Task: estimate the HSE06 on r2SCAN geometries result for an In atom (bonded to 6 O at 2.09 to 2.47 Å) in amorphous indium gallium zinc oxide with an atomic ratio of In:Ga:Zn = 4:2:3 (no defects, quench #3) (remark: such values missed their lab check, which had only other elements; a learned potential made the glass).
Answer: quadrupole coupling C_Q of ¹¹⁵In -248 MHz

Q: What does LAK on r2SCAN geometries give for an H atom (neighbours In at 1.87 Å (which has 5 O), In at 2.03 Å (5 O); nearest O at 2.55 and 2.76 Å) at interstitial H (charge -1; as H on metal; nearest metals In at 1.9 Å, In at 2.0 Å, In at 2.8 Å, In at 3.1 Å and In at 3.4 Å) in amorphous indium gallium zinc oxide with an atomic ratio of In:Ga:Zn = 2:2:1 (remark: such values missed their lab check, which had only other elements; a learned potential made the glass; usually not the lowest form at this charge)?
A: The quadrupole coupling C_Q of ²H is 0.060 MHz and the field-gradient asymmetry η is 0.11.

Task: estimate the DD-PBE0 result for interstitial F in amorphous In-Ga-Zn oxide (In:Ga:Zn = 5:1:3) (at a site where it rests at charge -1 as a fluoride ion, with F bonded to In at 2.23 Å, In at 2.27 Å, In at 2.32 Å, Fermi level at the conduction band minimum, against ½F2) (remark: a learned potential made the glass; not checked against measurements; one site in one model).
Answer: formation energy (charge -1) -2.74 eV

Task: estimate the r2SCAN+rVV10 result for CH₃/a-Al₂O₃ with 7.2 surface OH groups per nm² (0.90 intact molecules per nm²) (remark: one small patch, and a learned potential made the glass; the surface is metastable, as it has a lower form).
Answer: net Bader charge on the adsorbate 0.01 e, vacuum level shift on adsorption -0.20 eV and magnitude of the adsorbate's Hirshfeld spin moment 0.84 μB

Q: What does HSE06 on r2SCAN+rVV10 geometries give for antipolar orthorhombic (Pbca) HfO2 (clamped to the polar phase's (001) plane at +1% biaxial strain, in its own lowest orientation) (remark: not checked against measurements)?
A: The calculated band gap is 6.03 eV.

Q: What does optB88-vdW//rev-vdW-DF2 give for the reaction cyclo[C(CH)CHCHCHCH]* + O* → cyclo[C(C)CHCHCHCH]* + OH* on Rh(211) (remark: the same calculation in rev-vdW-DF2 missed its lab check)?
A: The activation barrier from the separately adsorbed reactants is 0.85 eV.

Q: What does scalar-relativistic r2SCAN give for a pair of neutral Si and Pb atoms in vacuum (lowest unrestricted SCF solution located)?
A: The expectation value of S² (2 Å apart) is 2.01 and the expectation value of S² (2.2 Å apart) is 2.01.

Q: What does rev-vdW-DF2 on r2SCAN+rVV10 geometries give for one Mo atom on free-standing monolayer 1H-MoS2 with two S vacancies, one in each face and as close as they can be, at 6% biaxial tension (remark: the same calculation in r2SCAN+rVV10 missed its lab check)?
A: The binding energy (at its deepest site, against the free atom, positive if bound) is 5.73 eV, the energy relative to the free atom (at the transition state for passing through) is -4.81 eV, the energy relative to an adatom on the pristine sheet (at its deepest site) is -3.49 eV and the energy relative to an adatom on the pristine sheet (at the transition state for passing through) is -2.57 eV.

Task: estimate the ωB97M-V/SMD//B3LYP-D4 with no outer waters result for the aqueous binding of CO₃²⁻ to [Co(H₂O)₆]²⁺ yielding [Co(CO₃)(H₂O)₄] + 2 H₂O (ligand, in any protonation state: carbonate) (remark: this method missed its lab check; the method's mean absolute error on like measurements is 8.1 log units).
Answer: log10 of the binding constant at 25 °C 16.4 and standard Gibbs energy of reaction at 25 °C -93.7 kJ/mol

Q: What does harmonic transition-state theory on rev-vdW-DF2 give for SiHCl₂* → SiHCl* + Cl* on Si-terminated TiSi(210) (b < c < a) (remark: this method missed its lab check on barriers)?
A: The log10 of the forward rate constant in s⁻¹ (200 °C) is 11.4, the log10 of the forward rate constant in s⁻¹ (300 °C) is 11.7, the log10 of the forward rate constant in s⁻¹ (400 °C) is 11.9 and the log10 of the backward rate constant in s⁻¹ (300 °C, per site at unit coverages) is 10.8.

Q: What does r2SCAN+rVV10 give for wurtzite AlN with B on 12.5% of the cation sites and La on 12.5% of the cation sites (stress-free, one quasi-random Al36B6La6N48 cell, single domain) (remark: not checked against measurements)?
A: The elastic constant C11 is 222 GPa, the elastic constant C12 is 97 GPa, the elastic constant C13 is 110 GPa, the elastic constant C33 is 289 GPa and the elastic constant C44 is 79 GPa.

Q: What does transition-state theory on r2SCAN+rVV10 give for a single Ru adatom on Ta(110) with 0.25 ML Ga substituted into the top layer (remark: not checked against measurements; the added element's arrangement is assumed; the prefactor is assumed, and may be tenfold off)?
A: The rate per path of exchange with a surface atom (25 °C) is 0.00067 s⁻¹, the rate per path of exchange with a surface atom (100 °C) is 0.97 s⁻¹, the rate per path of exchange with a surface atom (250 °C) is 3900 s⁻¹ and the rate per path of exchange with a surface atom (400 °C) is 390000 s⁻¹.

Q: What does HSE give for a water molecule taken up intact or as two OH groups by an amorphous oxide of indium, gallium and zinc in the atomic ratio 1:4:1 (at a site beside a void where it rests at charge 0 as two hydroxyls, with O bonded to Ga at 1.84 Å, Zn at 2.09 Å, and O bonded to In at 2.21 Å, In at 2.26 Å, In at 2.44 Å, Fermi level at the conduction band minimum, against water vapour) (remark: a learned potential made the glass; not checked against measurements, and a related check on crystals missed; without dispersion; one site in one model)?
A: The formation energy (charge 0) is -0.93 eV.

Task: estimate the ωB97M-V//ωB97X-D3(BJ) result for the gas-phase electron-impact dissociative ionization e + ZrHF₃ → ZrHF₂⁺ + F + 2e (remark: not checked against measurements).
Answer: thermochemical threshold energy at 0 K 14.52 eV

Q: What does ωB97M-V//PBE0-D3(BJ) give for the gas-phase reaction [Be(NEtMe)2]2 → 2 Be(NEtMe)2 (remark: not checked against measurements)?
A: The dissociation enthalpy at 298 K is 219.6 kJ/mol, the Gibbs energy of reaction at 298 K and 1 bar is 151 kJ/mol, the Gibbs energy of reaction at 500 K and 1 bar is 104 kJ/mol and the Gibbs energy of reaction at 700 K and 1 bar is 58 kJ/mol.

Task: estimate the scalar-relativistic CCSD(T) result for a pair of neutral Cu and Pd atoms in vacuum (lowest-lying state found, measured from the free-atom dissociation limit) (remark: not checked against measurements; less sure, as one determinant describes the pair poorly).
Answer: interaction energy (1.3 Å apart) 33.17 eV and interaction energy (1.8 Å apart) 1.581 eV